orthorhombic chromium cobalt boride (CrCoB) (#69) by r²SCAN with spin–orbit coupling -> MAE/V 0.28 MJ/m³, magnetocrystalline energy 0.024 meV per magnetic atom, μ₀H_a 1.7 T, hardness parameter κ 1.38, upper limit of the energy product 37 kJ/m³
Sc4Co2RuGa (R-3m) by r²SCAN with spin–orbit coupling -> orbital moment per Ru atom for M ∥ [0.50 1 0.20] 0.004 μ_B
rhombohedral Sb4Se3 (#166) by HSE06 with spin–orbit coupling -> intrinsic electrical conductivity in the c direction divided by the relaxation time at 300 K 5.7 ×10¹⁸ per Ω m s, intrinsic electrical conductivity in the c direction divided by the relaxation time at 600 K 5.2 ×10¹⁸ per Ω m s, intrinsic electrical conductivity in the c direction divided by the relaxation time at 900 K 6.0 ×10¹⁸ per Ω m s
tetragonal MoOF2 (#87) by r²SCAN+U -> electric field gradient V_zz at O -0.60 ×10²¹ V/m², η_Q(O) 0.00, O NQCC (absolute value) 0.371 MHz, highest pure quadrupole resonance frequency of oxygen 0.111 MHz, electric field gradient V_zz at F 13.4 ×10²¹ V/m², η_Q(F) 0.20
tetragonal silver copper aluminum sulfide (AgCuAl2S4) (#121) by r2SCAN -> largest linear electro-optic coefficient 0.40 pm/V, max. electro-optic FOM (n³r) 5.20 pm/V, largest n³r divided by the dielectric constant along the field 0.70 pm/V
orthorhombic intermetallic Ba2NiAu (#38), Au-197 Mossbauer data by r2SCAN -> Au quadrupole splitting 2.43 mm/s, electric field gradient V_zz at Au 20.4 ×10²¹ V/m², η_Q(Au) 0.88
monoclinic VOF3 (#7) by r²SCAN+rVV10 -> √⟨u²⟩ per Cartesian component for V at 0 K 0.043 Å, √⟨u²⟩ per Cartesian component for O at 0 K 0.064 Å, √⟨u²⟩ per Cartesian component for F at 0 K 0.068 Å
Ti6NbMo2 (P-3m1) by r2SCAN -> universal elastic anisotropy index 0.62